DFT results

NOS2 [P-1] | PET-OMAD-S+D3(BJ) (machine-learned potential) | softest optical mode frequency at q = 0 (negative if unstable): 41.04 cm⁻¹
ordered Ba0.8Ca0.2S [R-3m] | r2SCAN | softest optical mode frequency at q = 0 (negative if unstable): 46.50 cm⁻¹
K3YNb2O8 [P-3m1] | r2SCAN | softest optical mode frequency at q = 0 (negative if unstable): -27.00 cm⁻¹ | one-third of the trace of the high-frequency dielectric tensor: 3.058 | zero-frequency electronic refractive index (directional average): 1.749 | ne − no: 0.033
Hf4TaW3Si4 [I-42m], -2.25% biaxial strain in the (001) plane, other dimensions held | r2SCAN | softest optical mode frequency at q = 0 (negative if unstable): -27.53 cm⁻¹
CsCl-type InPd, +2.25% [111] uniaxial strain, lateral dimensions fixed | r2SCAN | softest optical mode frequency at q = 0 (negative if unstable): 118.0 cm⁻¹
Cu4PdSr [P-6m2] | PET-OMat-S (machine-learned potential) | softest optical mode frequency at q = 0 (negative if unstable): 76.08 cm⁻¹
Ir3Mg2Sb [P-3m1] | PET-MAD-S 1.6 (machine-learned potential) | softest optical mode frequency at q = 0 (negative if unstable): 100.4 cm⁻¹
GeMg2SiSr2 [P4mm], -1.5% strain applied along the [110] axis | PBEsol | softest optical mode frequency at q = 0 (negative if unstable): 94.69 cm⁻¹
Cl4CsGeRb [I4mm], +2% strain applied along the [110] axis | LDA | softest optical mode frequency at q = 0 (negative if unstable): 32.84 cm⁻¹
ordered InAs0.8Sb0.2 [Imm2] | PET-OMAD-S (machine-learned potential) | softest optical mode frequency at q = 0 (negative if unstable): 38.92 cm⁻¹ | average κL at 300 K: 9.402 W/(m K) | average κL at 300 K (isotopically pure): 9.418 W/(m K)
Mg2ScPd3 [P4/mmm], +3% uniaxial strain along [110] | HSE06 | softest optical mode frequency at q = 0 (negative if unstable): 78.50 cm⁻¹
MnV3 [Cmmm] | HSE03 | softest optical mode frequency at q = 0 (negative if unstable): 153.4 cm⁻¹
Li2MgZnN2 [R3m], +4.5% shear strain between [11-20] and [1-100] | PBEsol | softest optical mode frequency at q = 0 (negative if unstable): 193.1 cm⁻¹ | one-third of the trace of the high-frequency dielectric tensor: 5.960 | zero-frequency electronic refractive index (directional average): 2.441
CoInSc2 [P4/mmm], biaxial ε∥ = -1%, (100) plane | r2SCAN | softest optical mode frequency at q = 0 (negative if unstable): 124.6 cm⁻¹
FeRhCoSi [F-43m], +1% uniaxial strain along [001] | HSE06 | softest optical mode frequency at q = 0 (negative if unstable): 213.6 cm⁻¹
LiHfPdGa [F-43m] | LDA | softest optical mode frequency at q = 0 (negative if unstable): 164.9 cm⁻¹